Calculated properties

## gas-phase dissociation Mg(OH)(OiPr)⁺ → Mg(OiPr) + OH⁺
ωB97M-V//ωB97X-D3(BJ) results
remark: not checked against measurements
reaction energy for dissociation at 0 K: 8.75 eV

## amorphous InGaZnO4 of low density (5.24 g/cm³), O atom (bonded to 3 In at 2.05 to 2.18 Å), defect-free, quenched sample 3
LAK on r²SCAN geometries results
remark: such values missed their lab check; a learned potential made the glass
¹⁷O quadrupolar coupling constant C_Q: 2.85 MHz

## HfF4(100) plus one HfF4 unit, reaction Hf* + F* + HCl(g) → HfCl* + HF(g) at the added Hf atom (originally bonded to 6 F), periodic surface cell, 1.52 nm² in area
rev-vdW-DF2//r²SCAN+rVV10 results
remark: not checked against measurements
reaction energy of the ligand's uptake: 0.27 eV

## amorphous In-Ga-Zn oxide (In:Ga:Zn = 1:2:1), O atom (bonded to 1 In, 1 Ga and 1 Zn; to 1 In, 1 Ga and 2 Zn without the defect; 3.40 Å from the defect) at an O vacancy holding one H (charge -1; as H on metal; the missing O was bonded to 1 In and 2 Ga; nearest metals In at 1.6 Å, Ga at 1.7 Å, Ga at 2.0 Å, Zn at 3.4 Å and In at 3.8 Å)
LAK on r²SCAN geometries results
remark: such values missed their lab check; a learned potential made the glass; metals trap two of the electrons, and in HSE06 such forms are almost never as stable as charge +1
¹⁷O quadrupolar coupling constant C_Q: 4.13 MHz

## isolated neutral As–Rh diatomic system, stationary As atom bombarded by Rh at the stated lab energy, classical treatment, repulsive wall only, lowest state found
scalar-relativistic r²SCAN results
remark: not checked against measurements
nuclear stopping cross-section ε_n at an incident energy of 237 eV: 505 eV Å²
nuclear stopping cross-section ε_n at an incident energy of 712 eV: 988 eV Å²
nuclear stopping cross-section ε_n at an incident energy of 2374 eV: 1790 eV Å²
nuclear stopping cross-section ε_n at an incident energy of 7121 eV: 2860 eV Å²

## near-interface H interstitial in nitrided SiO2/4H-SiC on the polar faces, 4.9 Å into the 4H-SiC from interface 1, the Si face, (0001), of 4H-SiC against nitrided SiO2, bonded to 1 C + 1 Si at charge +1, bonded to 4 Si at charge -1
TASK results
remark: one site in one model; its depth differs with its charge; the same calculation in HSE06 missed its lab check
thermodynamic charge-state transition energy (+1/-1) measured from the valence band top of 4H-SiC: 1.46 eV

## the gas-phase ion-pair formation e⁻ + CI → C⁺ + I⁻ + e⁻
B2GP-PLYP-D3(BJ)//ωB97X-D3(BJ) results
remark: not checked against measurements
0 K thermochemical threshold energy: 11.00 eV

## bond-breaking step that turns adsorbed Al(CH2CHCH2)Cl into adsorbed Al(CH2CHCH2) plus chlorine adatom on Al/Ir-terminated IrAl(110)
rev-vdW-DF2 results
stretched Al-Cl bond length in the TS geometry (bond breaking): 2.69 Å
absolute value of the transition-state imaginary frequency, frozen slab: 91 cm⁻¹
Bader charge on the adsorbate in the transition state (net): 0.58 e
ZPVE correction to the forward barrier height: -0.02 eV

## clean (0001) facet of α-phase Al2O3, ordered monolayer of the thiol C10H5F17S (R-SH → RS* + H*, R = 1H,1H,2H,2H-perfluorodecyl, H* on a surface anion)
BEEF-vdW on rev-vdW-DF2 geometries results
remark: not checked against measurements; a small difference, which magnifies errors
ΔE per added molecule (2.56 → 3.41 molecules/nm², ΔE < 0 favorable): -1.6 eV

## non-crystalline In2O3, O atom (neighbours In at 2.10 Å (which has 5 O), In at 2.20 Å (6 O), In at 2.24 Å (6 O), In at 2.27 Å (5 O)), pristine, quenched model 2, 1 eV broadening, energies calibrated against the measured ZnO peak
r²SCAN with half a core hole results
remark: not checked against measurements; a learned potential made the glass
oxygen K-edge photoabsorption cross section at peak 1 of 2: 1.44 Mb
O K-edge XAS peak cross-section (peak 2 of 2): 0.95 Mb

## the gas-phase dissociative electron attachment e⁻ + CrO2Me2 → Cr(O)Me2⁻ + O
CCSD(T)//ωB97X-D3(BJ) results
remark: not checked against measurements; a large triples correction
0 K thermochemical threshold energy: 4.08 eV

## Cu3Au-type Pt3Zn, geometry optimized at the r²SCAN level
LAK results
ρλ at constant λ: 6.62 ×10⁻¹⁶ Ω m²